Calculated properties

| compound | symmetry | method | remark | result |
|---|---|---|---|---|
| Gd2MgGa2 | P4/mbm | DFT (r2SCAN) | - | largest site-resolved magnetic moment 7.21 Bohr magnetons; saturation magnetization 0.00 T; magnitude of the spin polarization at the Fermi level 0.0 %; E(lowest non-FM order) − E(FM) -28 meV per magnetic atom |
| LiCrGeO4 | Imma | DFT (r2SCAN) | - | largest site-resolved magnetic moment 2.38 Bohr magnetons; saturation magnetization 0.00 T; E(lowest non-FM order) − E(FM) -44 meV per magnetic atom |
| Cs3Co4O8 | P-4 | r²SCAN+U | - | largest site-resolved magnetic moment 2.91 Bohr magnetons; saturation magnetization 0.04 T; E(lowest non-FM order) − E(FM) -379 meV per magnetic atom |
| Mn₂CrO₆ | P4₂/mnm | DFT (PBE) | - | largest site-resolved magnetic moment 2.29 Bohr magnetons; saturation magnetization 0.27 T; magnitude of the spin polarization at the Fermi level 87 %; E(lowest non-FM order) − E(FM) -81 meV per magnetic atom |
| Fe₆NiGa | Fm3̄m | DFT (r2SCAN) | - | largest site-resolved magnetic moment 2.80 Bohr magnetons; saturation magnetization 2.06 T; magnitude of the spin polarization at the Fermi level 69 %; E(lowest non-FM order) − E(FM) 143 meV per magnetic atom |
| Cs₂KCuF₆ double perovskite | - | DFT (r2SCAN) | - | largest site-resolved magnetic moment 1.22 Bohr magnetons; saturation magnetization 0.00 T; E(lowest non-FM order) − E(FM) -1 meV per magnetic atom |
| MgTiSeCl₃ | P3m1 | r²SCAN+U+rVV10 | the magnetic order is undecided | largest site-resolved magnetic moment 0.87 Bohr magnetons; saturation magnetization 0.09 T; E(lowest non-FM order) − E(FM) 0.0 meV per magnetic atom |
| AgMn(CO₃)₂ | P1̄ | r²SCAN+U | - | largest site-resolved magnetic moment 3.50 Bohr magnetons; saturation magnetization 0.00 T; E(lowest non-FM order) − E(FM) -8 meV per magnetic atom |
| MgMn6Sn4As2 | P6/mmm | DFT (r2SCAN) | - | largest site-resolved magnetic moment 3.85 Bohr magnetons; saturation magnetization 0.00 T; magnitude of the spin polarization at the Fermi level 0.0 %; E(lowest non-FM order) − E(FM) -63 meV per magnetic atom |
| MnSnTe5 | I-4 | r²SCAN+rVV10 | - | largest site-resolved magnetic moment 4.38 Bohr magnetons; saturation magnetization 0.00 T; E(lowest non-FM order) − E(FM) -22.7 meV per magnetic atom |
| Mn2IBr2F | Cm | r²SCAN+rVV10 | - | largest site-resolved magnetic moment 4.44 Bohr magnetons; saturation magnetization 0.00 T; E(lowest non-FM order) − E(FM) -18 meV per magnetic atom |
| Rb3Mn4F12 | P4/mmm | DFT (r2SCAN) | the magnetic order is undecided | largest site-resolved magnetic moment 4.14 Bohr magnetons; saturation magnetization 0.00 T; magnitude of the spin polarization at the Fermi level 0.0 %; E(lowest non-FM order) − E(FM) -3 meV per magnetic atom |
| monoclinic double perovskite Sr₂MnTeO₆ | - | r²SCAN+U | - | largest site-resolved magnetic moment 4.19 Bohr magnetons; saturation magnetization 0.00 T; E(lowest non-FM order) − E(FM) -28 meV per magnetic atom |
| VW₂CrB₆ | Amm2 | DFT (r2SCAN) | - | largest site-resolved magnetic moment 1.99 Bohr magnetons; saturation magnetization 0.00 T; magnitude of the spin polarization at the Fermi level 0.0 %; E(lowest non-FM order) − E(FM) -7 meV per magnetic atom |
| CaLaFeO₄ | P4/nmm | r²SCAN+U+rVV10 | - | largest site-resolved magnetic moment 3.80 Bohr magnetons; saturation magnetization 0.00 T; E(lowest non-FM order) − E(FM) -241 meV per magnetic atom |
| Sc₂FeAlSi | C2/m | DFT (r2SCAN) | - | largest site-resolved magnetic moment 2.43 Bohr magnetons; E(lowest non-FM order) − E(FM) -9 meV per magnetic atom |